Calculated properties

[PBEsol] PtCuAl4 (space group C2/m, monoclinic), V_Al^× (next to 1 Cu and 3 Pt), 36-atom supercell, elemental reference states (remark: doubtful): formation energy = 2.3 eV
[mTASK] Zr2Pd2AlSb (space group I-42d), (110) surface, 8.8 Å film: work function = 3.3 eV